Simulation summary

At the harmonic transition-state theory on RPBE//rev-vdW-DF2 level, loss of a (CH3)3CN ligand from adsorbed Mo((CH3)3CN)2Cl2 to give adsorbed Mo((CH3)3CN)Cl2 and adsorbed (CH3)3CN on Mo(110) carrying 14.3 Zn per nm² (1.75 nm² cell) (remark: the barrier may be far too high, as the top wasn't joined to the reactant; no saddle, as the path falls straight to the products; may be too fast, as any rise to the separated fragments isn't counted) shows a base-10 logarithm of the reactive sticking coefficient at 300 °C of -25.5.